Computed values

MnCd15Sn16As24P8 in P1, #1 | r2SCAN+rVV10 | magnetic moment: 0.0 Bohr magnetons per atom
Y15Ag16InSe32 in P1, #1 | HSE06 | magnetic moment: 0.0 Bohr magnetons per atom
MgZr5N6 in C2/m, (131) surface | r²SCAN | work function φ: 2.1 eV
Zr2Pd3Cd in P4mm, #99, (001)-oriented surface | r²SCAN | γ_surf: 1.5 J/m²
KBaPO4 in Pnma | r²SCAN | magnetic moment: 0.0 Bohr magnetons per atom
rock-salt MgSe in Fm-3m, Na on Mg's site | the study of a defect (r2SCAN, against HSE06's band edges, with one trapped carrier's self-interaction removed) | energy of formation of the defect with the Fermi energy at the gap centre, in the growth limit that favours it: -0.24 eV
Zr7Mo16SiO64 in C2/m, #12 | HSE06 | computed Eg^SOC: 4.30 eV
Cu2ZnSiTe2Se2 in C2, #5 | HSE06 | computed band-gap energy: 1.4 eV